Computed values

formula, space group, system, method, result
CsAt (cesium astatide), "Pm-3m, #221", -, r²SCAN+rVV10, valence-band separation Ev1 − Ev2 0.72 eV
Br6Cu2K2Pd, "C2/m, #12", -, r²SCAN+rVV10, electron effective mass me* along the b direction 1.0 m_0; c-axis electron effective mass 3.1 m_0
Mg4Pt15Sc, "P4/mmm, #123", -, r2SCAN, average Bader volume of Sc 9.0 Å3; average Bader volume of Mg 4.9 Å3; average Bader volume of Pt 18.4 Å3
Eu3Pt2, "R-3, #148", recoil-free γ-ray resonance absorption by europium-151, r2SCAN, average isomer shift relative to EuF3 -4.8 mm/s
Ta5Mn4Rh, P4/mmm, -, r2SCAN, N(EF) 0.37 per eV per atom
BaAuSb, P-6m2, -, r²SCAN+rVV10, N(EF) 0.12 per eV per atom
CoN2OSr3, "P4/mmm, #123", -, r2SCAN, bulk-to-shear modulus ratio 1.71; longitudinal wave velocity 5.47 km s⁻¹; transverse sound velocity 3.14 km s⁻¹; Debye velocity 3.49 km s⁻¹; Debye temperature 395 K; minimum lattice thermal conductivity 0.95 W/(m K)
Ag2NiSr8, "C2/m, #12", -, r²SCAN+rVV10, net magnetic moment μ 0.01 Bohr magnetons per atom